Computed values

Crystal & System & Theory & Remark & Result \\
\hline
Si–Br bond-breaking reaction of SiH3-Br with HF in water & 3 additional explicit water molecules, 1 M etchant, direct pathway without an adduct, not the lowest path found & DLPNO-CCSD(T)/CBS//B3LYP-D4 plus ωB97M-V/SMD solvation & this method missed its lab check & Gibbs energy of activation at 25 °C taken as the largest increase from the reactants or any preceding minimum 34.8 kJ mol⁻¹ \\
the aqueous cleavage of the Si-O bond of SiF3-OGe(OH)3 (a cluster model of SiGe's oxide) by HF & 3 further explicit waters, etchant at 1 mol/L, an alternative to the lowest path found, associative path & r²SCAN-D4/SMD//B3LYP-D4 & this method missed its lab check; the vibrations don't confirm a saddle & Gibbs energy of activation at 25 °C taken as the largest increase from the reactants or any preceding minimum 30.7 kJ mol⁻¹ \\
the aqueous cleavage of the Si-H bond of Si(SiH3)(CH3)(OH)-H (a cluster model of silicon with carbon) by OH⁻ & 3 further explicit waters, etchant at 1 mol/L, an alternative to the lowest path found, associative path & DLPNO-CCSD(T)/CBS//B3LYP-D4 plus ωB97M-V/SMD solvation & this method missed its lab check & Gibbs energy of activation at 25 °C taken as the largest increase from the reactants or any preceding minimum 65.4 kJ mol⁻¹ \\
the aqueous cleavage of the Zr-O bond of Zr(OH)2F-OZr(OH)3 (a cluster model of ZrO2) by H2O2 (keeping its O-O bond) & 3 further explicit waters, etchant at 1 mol/L, a path on which the metal first binds the new group & LC-ωPBE-D3(BJ)/SMD//B3LYP-D4 & this method missed its lab check; a lower path may exist; the metal has fewer neighbors than in many solids, so may react far more easily than its film; the metal may hold too few waters; ωB97M-V's barriers on metals are below measured ones; forms with a further bridge, which can be much lower, were left out & Gibbs free energy barrier at 25 °C (largest rise from the reactants or any preceding minimum, including off-path minima) 96.5 kJ mol⁻¹; per-bond log10 TST rate (rate in s⁻¹) for 1 M etchant at T = 25 °C -4.1 \\
the aqueous oxidation of the Si-Si bond of Si(OH)2F-SiH3 (a cluster model of silicon) by HO2⁻ & 3 further explicit waters, etchant at 1 mol/L, multistep oxidation & LC-ωPBE-D3(BJ)/SMD//B3LYP-D4 & this method missed its lab check & Gibbs energy of activation at 25 °C taken as the largest increase from the reactants or any preceding minimum 56.2 kJ mol⁻¹; per-bond log10 TST rate (rate in s⁻¹) for 1 M etchant at T = 25 °C 2.9 \\
the aqueous cleavage of the Si-Si bond of Si(OSiH3)(SiH3)(OH)-SiH3 (a cluster model of silicon with oxygen) by HF & 3 further explicit waters, etchant at 1 mol/L, associative path & ωB97M-V/SMD//B3LYP-D4 & this method missed its lab check & Gibbs energy of activation at 25 °C taken as the largest increase from the reactants or any preceding minimum 72.7 kJ mol⁻¹; per-bond log10 TST rate (rate in s⁻¹) for 1 M etchant at T = 25 °C 0.1; log_10 of the per-bond second-order Eyring rate constant (M⁻¹ s⁻¹) at 25 °C in the dilute limit 0.1 \\
aqueous cleavage of the Si-O bond of Si(OH)-O at a corner of the cage Si4O6, whose other corners bear H (a cluster model of SiO2) by HF & 3 additional explicit water molecules, 1 M etchant, associative mechanism & ωB97M-V/SMD//B3LYP-D4 & this method missed its lab check & Gibbs energy of activation at 25 °C taken as the largest increase from the reactants or any preceding minimum 43.7 kJ mol⁻¹; per-bond log10 TST rate (rate in s⁻¹) for 1 M etchant at T = 25 °C 5.1; log_10 of the per-bond second-order Eyring rate constant (M⁻¹ s⁻¹) at 25 °C in the dilute limit 5.1 \\
aqueous oxidation of the Si-P bond of SiH2(OH)-PH2 (a cluster model of phosphorus-doped silicon) by H2O2 & 3 addl. explicit H2O, 1 M etchant, alt. path (not lowest found), stepwise oxidation & PBE0-D3(BJ)/SMD//B3LYP-D4 & this method missed its lab check & Gibbs energy of activation at 25 °C taken as the largest increase from the reactants or any preceding minimum 99.5 kJ mol⁻¹ \\
aqueous cleavage of the Si-O bond of Si(CH2Cl)(OH)2-OSiH3 (a cluster model of a low-k film or a silane's monolayer) by HF with H3O⁺ & 3 extra explicit H2O, [preassociated etchant] = 1 M, associative mechanism & ωB97M-V/SMD//B3LYP-D4 & this method missed its lab check & Gibbs energy of activation at 25 °C taken as the largest increase from the reactants or any preceding minimum 68.3 kJ mol⁻¹; log10 of the reaction rate per bond in 1/s from the Eyring equation at 25 °C with the preassociated etchant complex at 1 M 0.8 \\
NH3-assisted hydrolysis of the Hf–O bond in the HfO2 cluster model Hf(OH)3-OHf(OH)3 in aqueous solution & hydrolytic pathway, 1 M etchant, 3 added explicit waters & PBE0-D3(BJ)/SMD//B3LYP-D4 & this method missed its lab check; the metal has fewer neighbors than in many solids, so may react far more easily than its film; the metal may hold too few waters; ωB97M-V's barriers on metals are below measured ones; forms with a further bridge, which can be much lower, were left out & Gibbs energy of activation at 25 °C taken as the largest increase from the reactants or any preceding minimum 52.5 kJ mol⁻¹; per-bond log10 TST rate (rate in s⁻¹) for 1 M etchant at T = 25 °C 3.6 \\
aqueous cleavage of the B-O bond of [B(OH)2(OOH)-OH]⁻ by H2O2 (keeping its O-O bond) & with 3 extra water molecules treated explicitly, 1 mol L⁻¹ etchant, via a dissociative pathway & ωB97M-V/C-PCM//B3LYP-D4 & this method missed its lab check & Gibbs energy of activation at 25 °C taken as the largest increase from the reactants or any preceding minimum 54.9 kJ mol⁻¹; per-bond log10 TST rate (rate in s⁻¹) for 1 M etchant at T = 25 °C 3.2 \\
aqueous Ge-O scission with H3PO4 as the etching species (Ge(OH)2F-OGe(OH)3 cluster for GeO2) & 3 additional explicit water molecules, 1 M etchant, associative mechanism & ωB97M-V/SMD//B3LYP-D4 & this method missed its lab check & Gibbs energy of activation at 25 °C taken as the largest increase from the reactants or any preceding minimum 44.4 kJ mol⁻¹; per-bond log10 TST rate (rate in s⁻¹) for 1 M etchant at T = 25 °C 5.0; log_10 of the per-bond second-order Eyring rate constant (M⁻¹ s⁻¹) at 25 °C in the dilute limit 6.7 \\
H3PO4-assisted hydrolysis of the Si–O bond in the SiO2 cluster model Si(OSiH3)2(OH)-OSiH3 in aqueous solution & 3 additional explicit water molecules, 1 M etchant, associative mechanism & LC-ωPBE-D3(BJ)/SMD//B3LYP-D4 & this method missed its lab check & Gibbs energy of activation at 25 °C taken as the largest increase from the reactants or any preceding minimum 66.3 kJ mol⁻¹; per-bond log10 TST rate (rate in s⁻¹) for 1 M etchant at T = 25 °C 1.2 \\
the aqueous oxidation of the Ge-Sn bond of Ge(OH)3-SnH3 (a cluster model of GeSn) by peracetic acid & 3 further explicit waters, etchant at 1 mol/L, multistep oxidation & ωB97M-V/C-PCM//B3LYP-D4 & this method missed its lab check; B3LYP-D4 and ωB97M-V disagree, so the saddle may be misplaced & Gibbs energy of activation at 25 °C taken as the largest increase from the reactants or any preceding minimum 89.4 kJ mol⁻¹; per-bond log10 TST rate (rate in s⁻¹) for 1 M etchant at T = 25 °C -2.9 \\
wet-chemical oxidation of the Ge-Ge bond in a Ge(GeH3)(OH)2-GeH3 cluster representing germanium by aqueous PAA (peracetic acid) & stepwise oxidative pathway, 1 M etchant, 3 added explicit waters & LC-ωPBE-D3(BJ)/SMD//B3LYP-D4 & this method missed its lab check; ωB97M-V's barriers for Ge and SiGe are far above those from measured etch rates & Gibbs energy of activation at 25 °C taken as the largest increase from the reactants or any preceding minimum 136.3 kJ mol⁻¹; per-bond log10 TST rate (rate in s⁻¹) for 1 M etchant at T = 25 °C -11.1 \\
reaction of Si(OH)3–OSi(OH)3 (model compound for SiO2) with H3PO4 and the H3O⁺ ion that cleaves the Si–O linkage in water & 3 extra explicit H2O, [preassociated etchant] = 1 M, associative mechanism & ωB97M-V/SMD//B3LYP-D4 & this method missed its lab check & Gibbs energy of activation at 25 °C taken as the largest increase from the reactants or any preceding minimum 65.2 kJ mol⁻¹; log10 of the reaction rate per bond in 1/s from the Eyring equation at 25 °C with the preassociated etchant complex at 1 M 1.4 \\
aqueous cleavage of the Si-H bond of Si(AsH2)(SiH3)(OH)-H (a cluster model of silicon with arsenic) by water & alt. to lowest path found, associative mechanism, pure H₂O, 3 additional explicit H₂O & PBE0-D3(BJ)/SMD//B3LYP-D4 & this method missed its lab check & Gibbs energy of activation at 25 °C taken as the largest increase from the reactants or any preceding minimum 101.4 kJ mol⁻¹ \\
SiGe cluster model GeH(SiH3)F-H undergoing Ge-H oxidation by H2O2 in water & with 3 extra explicit solvent waters and 1 molar etchant, an alternative (concerted oxidation) to the lowest-lying pathway found & ωB97M-V/C-PCM//B3LYP-D4 & this method missed its lab check; probably too high, as this functional overestimates saddles with a long O-O bond; ωB97M-V's barriers for Ge and SiGe are far above those from measured etch rates & Gibbs energy of activation at 25 °C taken as the largest increase from the reactants or any preceding minimum 170.1 kJ mol⁻¹ \\
aqueous cleavage of the Si-O bond of Si(CH2SiH3)(OH)2-OSiH3 (a cluster model of a low-k film or a silane's monolayer) by acid hydrolysis with H3O⁺ & 3 additional explicit water molecules, 1 M etchant, associative mechanism & LC-ωPBE-D3(BJ)/SMD//B3LYP-D4 & this method missed its lab check; probably too high, as the hydronium must stay beside the bond & Gibbs energy of activation at 25 °C taken as the largest increase from the reactants or any preceding minimum 99.7 kJ mol⁻¹; per-bond log10 TST rate (rate in s⁻¹) for 1 M etchant at T = 25 °C -4.7 \\
aqueous oxidation of the Si-Si bond of Si(OSiH3)3-SiH3 (a cluster model of silicon under its native oxide) by H2O2 & one-step oxidation pathway at c_etchant = 1 M, model with 3 additional explicit H₂O & LC-ωPBE-D3(BJ)/SMD//B3LYP-D4 & this method missed its lab check & Gibbs energy of activation at 25 °C taken as the largest increase from the reactants or any preceding minimum 134.7 kJ mol⁻¹; per-bond log10 TST rate (rate in s⁻¹) for 1 M etchant at T = 25 °C -10.8 \\
Si(SiH3)2(OH)-SiH3 + HO2⁻ reaction in water (Si–Si bond oxidation, silicon cluster model) & stepwise oxidative pathway, 1 M etchant, 6 added explicit waters & LC-ωPBE-D3(BJ)/SMD//B3LYP-D4 & this method missed its lab check & Gibbs energy of activation at 25 °C taken as the largest increase from the reactants or any preceding minimum 45.4 kJ mol⁻¹; per-bond log10 TST rate (rate in s⁻¹) for 1 M etchant at T = 25 °C 4.8 \\
Zr-N scission by H3PO4 at an oxidized Zr nitride surface (aqueous, cluster model Zr(OH)3-NH2) & 3 further explicit waters, etchant at 1 mol/L, a second alternative to the lowest path found, a path on which the metal first binds the new group & ωB97M-V/SMD//B3LYP-D4 & this method missed its lab check; rough, as a constrained structure stands in for a saddle; the metal has fewer neighbors than in many solids, so may react far more easily than its film; the metal may hold too few waters; ωB97M-V's barriers on metals are below measured ones & Gibbs energy of activation at 25 °C taken as the largest increase from the reactants or any preceding minimum 72.1 kJ mol⁻¹ \\
breaking of the gallium–oxygen bond by HCl in water in the Ga(OH)2(H2O)–OZn(OH)(H2O)2 cluster model of indium, gallium, zinc or tin oxide (for example IGZO or ITO) & microsolvated by 3 additional H2O, c(preassociated etchant) = 1 mol/L, entering ligand first adds to the metal center & r²SCAN-D4/SMD//B3LYP-D4 & this method missed its lab check; the metal has fewer neighbors than in many solids, so may react far more easily than its film; the metal may hold too few waters; ωB97M-V's barriers on metals are below measured ones; forms with a further bridge, which can be much lower, were left out & Gibbs energy of activation at 25 °C taken as the largest increase from the reactants or any preceding minimum 37.7 kJ mol⁻¹; log10 of the reaction rate per bond in 1/s from the Eyring equation at 25 °C with the preassociated etchant complex at 1 M 6.2 \\
the aqueous cleavage of the Si-O bond of Si(OH)2F-OSi(OH)3 (a cluster model of SiO2) by NH2O⁻ & 3 further explicit waters, etchant at 1 mol/L, associative path & r²SCAN-D4/SMD//B3LYP-D4 & this method missed its lab check & Gibbs energy of activation at 25 °C taken as the largest increase from the reactants or any preceding minimum 64.3 kJ mol⁻¹; per-bond log10 TST rate (rate in s⁻¹) for 1 M etchant at T = 25 °C 1.5 \\
aqueous oxidation of the Si-Si bond of SiH3-SiH3 (a cluster model of silicon) by H2O2 with NH3 & 3 further explicit waters, etchant at 1 mol/L, its parts already together, an alternative to the lowest path found, multistep oxidation & LC-ωPBE-D3(BJ)/SMD//B3LYP-D4 & this method missed its lab check & Gibbs energy of activation at 25 °C taken as the largest increase from the reactants or any preceding minimum 115.5 kJ mol⁻¹ \\
wet-chemical oxidation by aqueous HO2⁻ of the Si-Si bond of SiF2-Si on a Si(100)-like edge of a 10-atom Si cage cluster passivated with H & stepwise oxidative pathway, 1 M etchant, 3 added explicit waters & LC-ωPBE-D3(BJ)/SMD//B3LYP-D4 & this method missed its lab check; rough, as its top isn't a saddle & Gibbs energy of activation at 25 °C taken as the largest increase from the reactants or any preceding minimum 42.7 kJ mol⁻¹; per-bond log10 TST rate (rate in s⁻¹) for 1 M etchant at T = 25 °C 5.3 \\
aqueous cleavage of the Si-N bond of Si(NH2)2F-NHSiH3 (a cluster model of silicon nitride) by H2O2 (keeping its O-O bond) & 3 additional explicit water molecules, 1 M etchant, associative mechanism & ωB97M-V/C-PCM//B3LYP-D4 & this method missed its lab check; probably overstates the barrier, as another protonated group would leave first; ωB97M-V's Si-N barriers are far below those from measured etch rates & Gibbs energy of activation at 25 °C taken as the largest increase from the reactants or any preceding minimum 64.3 kJ mol⁻¹; per-bond log10 TST rate (rate in s⁻¹) for 1 M etchant at T = 25 °C 1.5 \\
the aqueous cleavage of the Si-N bond of Si(NH2)(OH)2-NH2 (a cluster model of silicon nitride) by HF with H3O⁺ & 3 further explicit waters, etchant at 1 mol/L, its parts already together, an alternative to the lowest path found, associative path & PBE0-D3(BJ)/SMD//B3LYP-D4 & this method missed its lab check; ωB97M-V's Si-N barriers are far below those from measured etch rates & Gibbs energy of activation at 25 °C taken as the largest increase from the reactants or any preceding minimum 48.4 kJ mol⁻¹ \\
reaction of aqueous HF2⁻ with Si(SiH3)3-Cl (a cluster model of Si after halogen etching) that breaks the Si-Cl bond & 3 additional explicit water molecules, 1 M etchant, direct pathway without adduct formation & ωB97M-V/SMD//B3LYP-D4 & this method missed its lab check; rough, as its top isn't a saddle & Gibbs free energy barrier at 25 °C (largest rise from the reactants or any preceding minimum, including off-path minima) 68.4 kJ mol⁻¹; per-bond log10 TST rate (rate in s⁻¹) for 1 M etchant at T = 25 °C 0.8; log_10 of the per-bond second-order Eyring rate constant (M⁻¹ s⁻¹) at 25 °C in the dilute limit 2.9 \\
aqueous cleavage of the Si-Si bond of SiF-Si at a corner of a ten-atom cage cut from silicon and capped with H, as on a (111) face (a cluster model of silicon) by water & pure water, 3 explicit water molecules added, via the associative pathway & r²SCAN-D4/SMD//B3LYP-D4 & this method missed its lab check; a lower path may exist & Gibbs energy of activation at 25 °C taken as the largest increase from the reactants or any preceding minimum 101.9 kJ mol⁻¹; log10 of the pseudo-first-order Eyring rate constant per bond in s⁻¹ at 25 °C in pure water -5.1 \\
hydrolytic cleavage by liquid water of the Si–N bond in Si(NHSiH3)(OSiH3)(OH)-NHSiH3 (a molecular model of SiO_xN_y) & pure water, 3 explicit water molecules added, via the associative pathway & ωB97M-V/SMD//B3LYP-D4 & this method missed its lab check; ωB97M-V's Si-N barriers are far below those from measured etch rates & Gibbs energy of activation at 25 °C taken as the largest increase from the reactants or any preceding minimum 86.7 kJ mol⁻¹; log10 of the pseudo-first-order Eyring rate constant per bond in s⁻¹ at 25 °C in pure water -2.4 \\
the aqueous oxidation of the Ge-Si bond of Ge(OSiH3)3-SiH3 (a cluster model of SiGe under its native oxide) by HO2⁻ & 3 further explicit waters, etchant at 1 mol/L, an alternative to the lowest path found, multistep oxidation & LC-ωPBE-D3(BJ)/SMD//B3LYP-D4 & this method missed its lab check; rough, as a constrained structure stands in for a saddle; the vibrations don't confirm a saddle; ωB97M-V's barriers for Ge and SiGe are far above those from measured etch rates & Gibbs energy of activation at 25 °C taken as the largest increase from the reactants or any preceding minimum 92.0 kJ mol⁻¹ \\